First-principles data

Within DFT-LDA, a freestanding sheet of monoclinic NbWS2Se2 (space group Cm) (2-layer stack) is found to have an electronic DOS in a window of about ±0.2 eV centered on the Fermi energy of 0.554 states/eV per atom.
Within DFT (PBE), trigonal V2NbBC2 (space group P3m1) is found to have a ρ of 6.310 g/cm³, a mean distance to the closest neighbouring atom of 2.133 Å, a lattice parameter a of 3.061 Å, a lattice parameter c of 7.448 Å, a mean separation ⟨d⟩ between carbon and its 6 closest neighbors of 2.136 Å and a mean separation ⟨d⟩ between boron and its 6 closest neighbors of 2.211 Å.
Hf3Zr2S9Se (space group Cm) was studied in rVV10, where its ΔHf equals -1.7 eV/atom.
Within PET-OMat-S (machine-learned potential), monoclinic Ti2AlSi2Ge (space group C2) is found to have an E_mix (ref. TiSiGe and TiAlSi, both Fdd2) of -8.195 meV per atom.